Computed values

[transition-state theory on r²SCAN+rVV10] a single Cu adatom on Cu(100) with Zn in a quarter of its top layer (remark: not checked against measurements; the added element's arrangement is assumed): rate per path of hopping in the easiest direction (25 °C) = 220 s⁻¹, rate per path of hopping in the easiest direction (100 °C) = 25000 s⁻¹, rate per path of hopping in the easiest direction (250 °C) = 5.4e+06 s⁻¹, rate per path of hopping in the easiest direction (400 °C) = 1.1e+08 s⁻¹
[transition-state theory on r²SCAN+rVV10] isolated Mo adatom on Ru(0001) under 3% biaxial compressive strain (remark: not checked against measurements): rate per path of hopping in the easiest direction (25 °C) = 850 s⁻¹, rate per path of hopping in the easiest direction (100 °C) = 70000 s⁻¹, rate per path of hopping in the easiest direction (250 °C) = 1.1e+07 s⁻¹, rate per path of hopping in the easiest direction (400 °C) = 1.8e+08 s⁻¹